When chalcopyrite magnesium silicon arsenide in I4̄2d is calculated with a model fitted to full electron-phonon transport (PBEsol, on bands fitted to HSE06's), the optimized power factor S²σ for electron doping (directional mean, model calibrated on full matrix elements) is 12 μW/(cm K²).